bare cubic TaN(100), distorted, Zr atom (bonded to 3 N and 5 C, and to N of the surface) of intact adsorbed ZrCp(NMe2)3, coverage 0.65 per nm²; PBEsol ΔSCF on r2SCAN+rVV10 geometries (remark: its lab check passed, but had no case like this; the thin slab distorts; the surface is metastable, as it has a lower form; the slab is probably too thin, so it may be 0.4 eV off; its calibration, in a metal, may not carry over; less sure for a transition metal in a compound); core-level Zr 3d5/2 binding energy (from the Fermi level, calibrated to one measured line) 180.40 eV
monoclinic HfO2(-111) hydroxylated to 2.3 terminal OH/nm² and 2.3 bridging OH/nm², reaction O-H* + O-SiH(NMe2)2* → (O)2SiH(NMe2)* + HNMe2 (later ligand exchange; following O-H* + SiH(NMe2)3 → O-SiH(NMe2)2* + HNMe2; the grafted Si is bonded to one O of the surface), 1.31 nm² supercell; r2SCAN+rVV10 (remark: not checked against measurements; includes a rearrangement after desorption; other bonds change too; the by-product is still bonded); desorption energy of the gaseous product -0.16 eV
non-crystalline Ga-Zn oxide of metal composition Ga:Zn = 1:5, Zn atom (bonded to 4 O; 3.92 Å from the defect) at an O vacancy (charge 0; the missing O was bonded to 1 Ga and 3 Zn; nearest metals Zn at 1.4 Å, Zn at 1.8 Å, Zn at 1.9 Å, Ga at 3.0 Å and Zn at 3.4 Å); HSE06 on r2SCAN geometries (remark: such values missed their lab check; a learned potential made the glass; includes a lasting rearrangement of the glass); quadrupole coupling C_Q of ⁶⁷Zn 19.4 MHz
gaseous Sn(CH3)3I; ωB97X-D3(BJ); dipole moment 3.16 D
trigonal Al3Ni2 in P-3m1, #164, vacancy-mediated Ru diffusion, substitutional on the Ni site, paired with a Ni vacancy, chemical potentials limited by the elemental phases or spontaneous vacancy formation, competing compounds neglected; r²SCAN (remark: this method missed its lab check; the whole cell distorts, so it may depend on the cell's size; diffusion in real samples may be far faster); activation energy of diffusion with equilibrium vacancies (Ni-rich) 4.61 eV; activation energy of diffusion with equilibrium vacancies (Al-rich) 3.01 eV
C-type yttria, substitutional Ni impurity at the Y site (Ni_{Y}), Y site with 6 O ligands, mean bond length 2.28 Å, net spin moment 1 μB when the charge is +2 and 0 μB when it is +1, metastable geometry at charge +2; HSE (remark: the same atoms are lower as another defect); mass-weighted displacement ΔQ between the charge states (+2/+1) 2.84 amu^½ Å; largest displacement of an atom between the charge states (+2/+1) 0.19 Å
homogeneous gas reaction in which SiH3N(CH3)2 and BBr3 swap ligands to yield SiH2BrN(CH3)2 and BHBr2; ωB97M-V//ωB97X-D3(BJ); Eckart tunneling factor at the highest transition state (100 °C) 1; Eckart tunneling factor at the highest transition state (200 °C) 1; Eckart tunneling factor at the highest transition state (300 °C) 1; Eckart tunneling factor at the highest transition state (400 °C) 1
Y2Si2O7 (amorphous), reaction Y-O + NH3 → Y-NH2 + H-O of one molecule with one Y-O bond, one representative scissile bond (2.3 Å), attacked Y centre bound to 7 O, leaving-group O bound to 4 Y at 98°, 105° and 125° to the scissile bond; transition-state theory on r2SCAN+rVV10 (remark: not checked against measurements; a learned potential made the glass; other bonds change too; the attacked bond doesn't fully break; no tunnelling or back reaction); log10 of the prefactor in s⁻¹ (including the zero-point term, 25 °C) 14.5; log10 of the prefactor in s⁻¹ (including the zero-point term, 400 °C) 13.4; log10 of the prefactor in s⁻¹ (including the zero-point term, 900 °C) 13.1
the aqueous conversion of [Bi(C6H4O2)(OH)(H2O)2] (roughly square pyramidal, singlet, ligand bound by 2 phenolic O) to [Bi(C6H4O2)(OH)] (trigonal pyramidal, singlet, ligand bound by 2 phenolic O), balanced by liquid water; ligand, in any protonation state: catecholate; LC-ωPBE-D3(BJ)/SMD//B3LYP-D4 with no outer waters (remark: not checked against measurements); standard Gibbs energy change at 25 °C -10.7 kJ/mol
wurtzite AlN in P63mc, O on N's site, net spin 0 μB at charge +1 and 1 μB at charge 0; r²SCAN (remark: one charge is never the lowest (negative U)); mass-weighted displacement ΔQ between the charge states (+1/0) 1.96 amu^½ Å; largest displacement of an atom between the charge states (+1/0) 0.23 Å
the gas-phase ligand exchange MoOCl4 + GeH4 → MoH(O)Cl3 + GeH3Cl; r2SCAN-D4//ωB97X-D3(BJ) (remark: not checked against measurements); activation enthalpy at 298 K (from separated reactants, singlet path) 92.8 kJ/mol
0.5 ML O(3-fold hollow)/Mo(110)-(2×1), C atom (bonded to 3 H and N; one of 8 alike) of intact adsorbed Ti(NMe2)4, adsorbed at a surface density of 0.89 × 10¹⁴ per cm²; r2SCAN on r2SCAN+rVV10 geometries (remark: at best metastable, as a reacted form is lower); Bader charge of C (ground state) 0.29 e; Bader charge of C (with the core hole, counting its charge) -0.83 e; adsorbate's gain of Bader electrons with the core hole (which overstates the charge transfer) 0.47; range of the initial-state C 1s shifts over the like atoms (highest less lowest) 0.39 eV